Simulation summary

| Crystal | Symmetry | Functional | Remark | Energy relative to the composition-weighted average of Zr$_2$Ru$_3$NiSi$_3$ and Zr$_2$Ru$_3$NiGe$_3$ in their Amm2 forms [meV/atom] |
|---|---|---|---|---|
| Zr$_2$Ru$_3$NiSiGe$_2$ | Pm | GGA-PBEsol | doubtful: the cell and its end members may not have kept one structure | 6.855 |